First-principles data

Calculations on a neutral O vacancy (next to 1 Sn and 1 Ti) in Ba2SnTiO6 in Amm2 (30-atom cell, from the pure elements) with r²SCAN (remark: doubtful: it includes the strain energy of another functional's geometry) yield an energy of formation of 4.69 eV.

Calculations on a neutral gallium-site vacancy in GaBSb2 in R3m (28-atom cell, μi = μi(pure element)) with r²SCAN (remark: doubtful: it includes the strain energy of another functional's geometry) yield an energy of formation of 0.62 eV.

With rev-vdW-DF2, we obtain for neutral interstitial carbon in nickel phosphorus trisulfide (NiPS3) in C2/m (30-atom cell, μi = μi(pure element)) an energy of formation of 2.65 eV.

Calculations on a neutral carbon-site vacancy (next to 5 Ta and 1 V) in VTa2C3 in I4/mmm (30-atom cell, μi = μi(pure element)) with GGA-PBEsol yield an energy of formation of 0.45 eV.

Calculations on a neutral H interstitial in Cu in Fm-3m (27-atom cell, from the pure elements) with GGA-PBE (remark: doubtful: it includes the strain energy of another functional's geometry) yield an energy of formation of 0.43 eV.

With GGA-PBE, we obtain for a neutral tellurium-site vacancy (next to 3 Bi) in a sheet of GeBiSbTe4 (28-atom cell, μi = μi(pure element)) an energy of formation of 1.32 eV.

Calculations on neutral interstitial hydrogen in AlTi2N MAX phase (32-atom cell, μi = μi(pure element)) with LDA (remark: doubtful: it includes the strain energy of another functional's geometry) yield an energy of formation of -0.38 eV.

Calculations on a neutral W vacancy (6-fold site) in HfNbW2C3 in R3m (28-atom cell, from the pure elements) with PET-OMat-S (machine-learned potential) yield an energy of formation of 2.89 eV.

With GGA-PBEsol, we obtain for a neutral C vacancy in Zr2CS MAX phase in P63/mmc (32-atom cell, from the pure elements) an energy of formation of 3.05 eV.

With r²SCAN, we obtain for a neutral gold-site vacancy in CuAuO in Cmme (24-atom cell, μi = μi(pure element)) (remark: doubtful: it includes the strain energy of another functional's geometry) an energy of formation of -0.11 eV.

Calculations on a neutral silver-site vacancy in silver indium sulfide (AgInS2) in Fdd2 (referenced to the elemental phases, 32 atoms per supercell, biaxial ε∥ = -1% in (110)) with PET-MAD-S 1.6 (machine-learned potential) yield an energy of formation of 0.69 eV.

Calculations on a neutral Sn vacancy (site 4 of 5) in CdSn5S6 in Pm (24-atom cell, from the pure elements) with r²SCAN (remark: doubtful: it includes the strain energy of another functional's geometry) yield an energy of formation of 1.23 eV.

Calculations on a neutral nitrogen-site vacancy (next to 3 Ge) in Zr3Ge3N8 in R3 (28-atom cell, μi = μi(pure element)) with LDA (remark: doubtful: it includes the strain energy of another functional's geometry) yield an energy of formation of 2.47 eV.

Calculations on a neutral Ni vacancy in CoNiB in Fmmm (under -2.4% of biaxial strain in the (100) plane ({001} on the underlying tetragonal axes), 24-atom cell, from the pure elements) with GGA-PBEsol yield an energy of formation of 1.42 eV.

With PBE+D3(BJ), we obtain for a neutral Ge-on-Si antisite (site 3 of 3) in Si5C3Ge2 in Cm (30-atom cell, from the pure elements) (remark: doubtful: it includes the strain energy of another functional's geometry) an energy of formation of 0.75 eV.

Calculations on a neutral tellurium antisite on the selenium site in a sheet of GeSb2SeTe3 (28-atom cell, μi = μi(pure element)) with GGA-PBEsol yield an energy of formation of 0.23 eV.

With MACE-MPA-0 (machine-learned potential), we obtain for a neutral titanium-site vacancy in Al6TaTi in Cmmm (32-atom cell, μi = μi(pure element)) an energy of formation of 2.39 eV.

Calculations on a neutral H interstitial in WMo3Se2Te6 in Pmm2 (24-atom cell, from the pure elements) with r2SCAN+rVV10 (remark: doubtful: it includes the strain energy of another functional's geometry) yield an energy of formation of 0.65 eV.

With GGA-PBEsol, we obtain for a neutral lanthanum-site vacancy (20-fold site) in Ir3La in C2/m (iridium-rich, 36 atoms/cell) an energy of formation of 2.88 eV.

Calculations on a neutral magnesium antisite on the zinc site in Zn2MgO3 in I-4m2 (referenced to the elemental phases, 30 atoms per supercell, biaxial ε∥ = -2.4% in (001)) with MACE-MPA-0 (machine-learned potential) yield an energy of formation of -2.41 eV.

Calculations on a neutral tin-site vacancy (site 1 of 2) in Sn2GeSiO8 in Cmm2 (24-atom cell, μi = μi(pure element)) with MACE-MPA-0 (machine-learned potential) yield an energy of formation of 10.41 eV.

With PET-MAD-S 1.6 (machine-learned potential), we obtain for a neutral tellurium-site vacancy in Cs3TeF in Pm-3m (35-atom cell, μi = μi(pure element)) an energy of formation of 4.22 eV.

With LDA, we obtain for a neutral oxygen-site vacancy (site 1 of 2) in AlGa3O6 in R3 (40-atom cell, μi = μi(pure element)) (remark: doubtful: it includes the strain energy of another functional's geometry) an energy of formation of 5.60 eV.

With PET-OMat-S (machine-learned potential), we obtain for a neutral native nitrogen interstitial in Nb3CN2 in P-6m2 (24-atom cell, μi = μi(pure element)) an energy of formation of 2.51 eV.

Calculations on a neutral tellurium-site vacancy in In4TeSeS2 in P3m1 (32-atom cell, μi = μi(pure element)) with r2SCAN+rVV10 yield an energy of formation of 1.59 eV.

Calculations on a neutral gallium antisite on the tellurium site (site 2 of 3) in monoclinic gallium telluride (gallium-rich, 36 atoms/cell) with r²SCAN (remark: doubtful: it includes the strain energy of another functional's geometry) yield an energy of formation of 1.27 eV.

Calculations on a neutral magnesium-site vacancy (9-fold site) in MgAgY in P31m (27-atom cell, μi = μi(pure element)) with GGA-PBEsol yield an energy of formation of 0.71 eV.

With PBE+D3(BJ), we obtain for a neutral strontium-site vacancy in fluorite-type strontium chloride in Fm-3m (strontium-rich, 24 atoms/cell) (remark: doubtful: it includes the strain energy of another functional's geometry) an energy of formation of 10.22 eV.

Calculations on neutral interstitial fluorine in GeSb2Se2Te2 in R3m (28-atom cell, μi = μi(pure element)) with vdW-DF2 (remark: doubtful: it includes the strain energy of another functional's geometry) yield an energy of formation of -1.70 eV.

Calculations on a neutral hafnium-site vacancy (site 2 of 2) in Hf6C5 in C2/m (carbon-rich, 33 atoms/cell) with PET-OMAD-S (machine-learned potential) yield an energy of formation of 4.86 eV.

Calculations on a neutral cobalt antisite on the nickel site in NiCoSi4 in Pmmn (24-atom cell, μi = μi(pure element)) with LDA (remark: doubtful: it includes the strain energy of another functional's geometry) yield an energy of formation of -0.24 eV.

With SevenNet-l3i5 (machine-learned potential), we obtain for a neutral bismuth antisite on the tellurium site in a sheet of Bi2Te2Se (35-atom cell, μi = μi(pure element)) an energy of formation of 0.80 eV.